Simulation summary

HfGeSi2O8 (Pmm2) was studied in rVV10, where its me* equals 0.40 m0.